[r2SCAN+rVV10] ordered CdTe0.8Se0.2 (P3m1), Be interstitial defect (Be_{i}) (remark: with one Cd atom pushed out of its site): volume change on inserting one Be atom = -0.1 Å3